DFT results

With HSE06@PBE, we obtain for ZnSnTe₂ (P6̄m2) a calculated minimum direct energy gap of 0.678 eV.

Calculations on Li2BiSbO6 (R3) with PBE0@PBE yield a calculated minimum direct energy gap of 4.134 eV.

With SevenNet-0 (machine-learned potential), we obtain for In₂GaAlO₆ (R3) a bulk modulus B of 173 GPa.

With GGA-PBEsol, we obtain for Nb3VSe6 (P6322) (+1.5% uniaxial strain along [1-100]) a lattice constant a of 6.025 Å, a cell length c of 12.52 Å, a volumetric mass density of 6.842 g/cm³, a mean nearest-neighbour distance of 2.527 Å, a shortest center-to-vertex distance in the Se coordination polyhedron of 2.500 Å and a distance from selenium to the furthest atom in its first coordination sphere of 2.614 Å.